Simulation summary

crystal & theory & remark & result \\
\hline
amorphous Hf0.67Si0.28Al0.05O0.79N0.79 & r²SCAN+rVV10 & a learned potential made the glass & harmonic heat capacity (500 K) 0.360 J/(g K); harmonic heat capacity (600 K) 0.376 J/(g K) \\
amorphous HfO2–Al2O3–ZrO2 (74.9 mol% HfO2, 17 mol% Al2O3, 8.2 mol% ZrO2) & r²SCAN+rVV10 & a learned potential made the glass & harmonic heat capacity (500 K) 0.395 J/(g K); harmonic heat capacity (600 K) 0.410 J/(g K) \\
amorphous H7Si93 (ρ = 2.303 g/cm³) & r²SCAN+rVV10 & a learned potential made the glass & harmonic heat capacity (100 K) 0.300 J/(g K); harmonic heat capacity (150 K) 0.467 J/(g K); harmonic heat capacity (200 K) 0.593 J/(g K); harmonic heat capacity (250 K) 0.681 J/(g K); harmonic heat capacity (300 K) 0.741 J/(g K); harmonic heat capacity (400 K) 0.814 J/(g K) \\
amorphous Al2O3-Y2O3 (molar ratio 68:32) & r²SCAN+rVV10 & a learned potential made the glass & harmonic heat capacity (500 K) 0.755 J/(g K); harmonic heat capacity (600 K) 0.789 J/(g K) \\
amorphous Al2O3–Ta2O5–TeO2 (19.9 mol% Al2O3, 4.3 mol% Ta2O5, 75.8 mol% TeO2) & r²SCAN+rVV10 & a learned potential made the glass & harmonic heat capacity (100 K) 0.185 J/(g K); harmonic heat capacity (150 K) 0.265 J/(g K); harmonic heat capacity (200 K) 0.327 J/(g K); harmonic heat capacity (250 K) 0.375 J/(g K); harmonic heat capacity (300 K) 0.411 J/(g K); harmonic heat capacity (400 K) 0.460 J/(g K) \\
amorphous SnO2-In2O3-ZnO (17.4 mol% ZnO and 8.7 mol% In2O3, balance SnO2) & r²SCAN+rVV10 & a learned potential made the glass & harmonic heat capacity (500 K) 0.448 J/(g K); harmonic heat capacity (600 K) 0.462 J/(g K) \\
amorphous H5N55Si40 (ρ = 2.577 g/cm³) & r²SCAN+rVV10 & a learned potential made the glass; the glass is under strong stress & harmonic heat capacity (100 K) 0.171 J/(g K); harmonic heat capacity (150 K) 0.335 J/(g K); harmonic heat capacity (200 K) 0.491 J/(g K); harmonic heat capacity (250 K) 0.626 J/(g K); harmonic heat capacity (300 K) 0.740 J/(g K); harmonic heat capacity (400 K) 0.906 J/(g K) \\
amorphous TiO2–Nb2O5–Bi2O3–TeO2 (44.2 mol% TiO2, 6.1 mol% Nb2O5, 4.4 mol% Bi2O3, 45.3 mol% TeO2) & r²SCAN+rVV10 & a learned potential made the glass & harmonic heat capacity (500 K) 0.515 J/(g K); harmonic heat capacity (600 K) 0.532 J/(g K) \\
amorphous Co63Ti14Ta12B11 & r²SCAN & a learned potential made the glass & harmonic heat capacity (500 K) 0.358 J/(g K); harmonic heat capacity (600 K) 0.362 J/(g K) \\
amorphous Se44Ge35Sb21 & r²SCAN+rVV10 & a learned potential made the glass & harmonic heat capacity (100 K) 0.210 J/(g K); harmonic heat capacity (150 K) 0.247 J/(g K); harmonic heat capacity (200 K) 0.264 J/(g K); harmonic heat capacity (250 K) 0.273 J/(g K); harmonic heat capacity (300 K) 0.278 J/(g K); harmonic heat capacity (400 K) 0.283 J/(g K) \\
amorphous Se41Ge23Sb18Te18 & r²SCAN+rVV10 & a learned potential made the glass & harmonic heat capacity (500 K) 0.261 J/(g K); harmonic heat capacity (600 K) 0.263 J/(g K) \\
amorphous Zr55Nb25Al20 oxide & r²SCAN+rVV10 & a learned potential made the glass & harmonic heat capacity (500 K) 0.596 J/(g K); harmonic heat capacity (600 K) 0.619 J/(g K) \\